With LDA, we obtain for LiO2 [Pa-3] (at a pressure of 2.5 GPa) a density of states within about 0.4 eV of the Fermi level of 1.130 states/eV per atom.
Calculations on Ti4NbW3Cu4 [P-1] (at a pressure of 5 GPa) with r2SCAN yield a density of states within about 0.4 eV of the Fermi level of 0.620 states/eV per atom.